Calculated properties

formula & symmetry & case & method & remark & result \\
\hline
copper dialuminide & I4/mcm & substitutional Cl (Cl_Cu) in the off-centre configuration & r²SCAN & - & relaxation volume (192-site supercell) 17.8 Å³; distance from the defect atom to the nearest Al atom 2.31 Å; displacement of the Cl defect atom from the center of its site 0.95 Å \\
β-gallia & C2/m & strontium on the gallium site, in its lowest form at each charge & r²SCAN & not checked against measurements & relaxation volume (charge -1, Fermi level at the valence band top) 18.1 Å³; relaxation volume (charge -1, Fermi level at the conduction band bottom) 10.9 Å³; slope of the formation energy with tensile biaxial strain in the (001) plane (charge -1, Fermi level at the valence band top) -331 meV/%; slope of the formation energy with tensile strain under uniaxial stress along [100] (charge -1, Fermi level at the valence band top) -67 meV/% \\
4H-carborundum & - & complex of nitrogen on the carbon site and a silicon vacancy defect, in its lowest form at each charge & r²SCAN & not checked against measurements & relaxation volume (charge 0) 0.4 Å³; slope of the formation energy with tensile biaxial strain in the (001) plane (charge 0) 63 meV/%; slope of the formation energy with tensile strain under uniaxial stress along [100] (charge 0, minimum over orientations) 8 meV/%; slope of the formation energy with tensile strain under uniaxial stress along [100] (charge 0, maximum over orientations) 34 meV/% \\
zinc-blende boron nitride & - & oxygen at an interstitial site, in the lowest form on its migration path & r²SCAN & not checked against measurements & relaxation volume (charge 0) 10.3 Å³ \\